Task: estimate the HSE result for monoclinic Ca2TiSnPN3 in #6 (ε_biax = -2.4% in the (001) plane).
Answer: longest distance from Ca to its first shell of neighbours 2.786 Å and strain normal to the (001) plane 2.072 %

Q: What does r²SCAN give for monoclinic Ca2Pt2GaSn3 in #8 (pressurized to 1.5 GPa)?
A: The longest distance from Ca to its first shell of neighbours is 3.827 Å and the change in volume is -2.097 %.

Task: estimate the r²SCAN result for orthorhombic CaCoIn in #62 (pressurized to 1.5 GPa).
Answer: longest distance from Ca to its first shell of neighbours 3.269 Å and change in volume -2.159 %

Q: What does HSE give for orthorhombic BaCaTi2O6 in #25 (ε_biax = -2.4% in the (100) plane)?
A: The longest distance from Ca to its first shell of neighbours is 2.850 Å.

Q: What does r²SCAN give for orthorhombic Ca2CdPSb in #36 (+1% [100] uniaxial strain)?
A: The longest distance from Ca to its first shell of neighbours is 3.628 Å and the mean transverse strain is -0.317 %.

Q: What does HSE give for monoclinic Ca5MgTe5S in #8 (ε_biax = -1.5% in the (100) plane)?
A: The longest distance from Ca to its first shell of neighbours is 3.297 Å and the strain normal to the (100) plane is 1.072 %.

Task: estimate the r²SCAN result for orthorhombic CaAg2 in #74 (ε_biax = -1% in the (001) plane).
Answer: longest distance from Ca to its first shell of neighbours 4.054 Å and strain normal to the (001) plane 1.114 %

Task: estimate the r²SCAN result for orthorhombic Ca3Mg in #63 (-0.75% [001] uniaxial strain).
Answer: longest distance from Ca to its first shell of neighbours 4.374 Å and mean transverse strain 0.296 %

Q: What does r²SCAN give for Ca3Ag4In2 in C2/m (-2.4% uniaxial strain along [100])?
A: The longest distance from Ca to its first shell of neighbours is 3.754 Å and the mean transverse strain is 0.811 %.

Q: What does r²SCAN give for Ca2CuO3 in Immm (at 20 GPa)?
A: The longest distance from Ca to its first shell of neighbours is 2.385 Å and the change in volume is -12.01 %.

Task: estimate the r²SCAN result for Ca2La2Pd2CuAg in Cm (at 0.5 GPa).
Answer: longest distance from Ca to its first shell of neighbours 3.169 Å and change in volume -0.941 %

Task: estimate the r²SCAN result for monoclinic Ca2N2Br in #15 (ε_biax = +1% in the (010) plane).
Answer: longest distance from Ca to its first shell of neighbours 2.733 Å and strain normal to the (010) plane -0.880 %